Calculated properties

crystal  symmetry  case  method  result  expt.
AsBBa3O3  P63/mmc  -  r2SCAN meta-GGA  mass density 4.91 g cm⁻³; E_compound − E_competing phases -42 meV per atom; cohesive energy Ec 5.50 eV atom⁻¹  -
Sr6Ni  Pnma  -  r2SCAN meta-GGA  mass density 2.86 g cm⁻³; cohesive energy Ec 2.20 eV atom⁻¹; DOS at EF 0.67 per eV per atom  -
aluminium tetraoxycarbide  Cmc21  -  r2SCAN, of the electrons alone, at long wavelengths  real part of the refractive index 1.773; optical birefringence 0.030  Al4CO4 (orthorhombic): refractive index 2.01 (at 589 nm, greatest principal value)
Bi2S6Se2Sr5  P-3m1  -  a photovoltaic cell's simulation (drift-diffusion, with HSE06's gap and AMSET on r2SCAN's bands)  power conversion efficiency (PCE) under sunlight 2.24 %; FF under sunlight 50 %; short-circuit photocurrent normalised to incident solar power 249 mA/W; Voc under sunlight 0.18 V  -
L12 Co3Pt  -  -  r2SCAN meta-GGA  mass density 12.65 g cm⁻³; E_compound − E_competing phases 33 meV per atom; cohesive energy Ec 5.05 eV atom⁻¹; DOS at EF 0.61 per eV per atom  -
Te5Tm  Cmcm  -  r2SCAN+rVV10  formation energy -0.60 eV atom⁻¹  -
Fe17Mn12  I-43m  (211)-oriented surface  r2SCAN meta-GGA  surface energy 1.98 J/m2  -
Au6Bi2Ca  P3m1  (10-10)-oriented surface  r2SCAN meta-GGA  surface energy 0.75 J/m2  -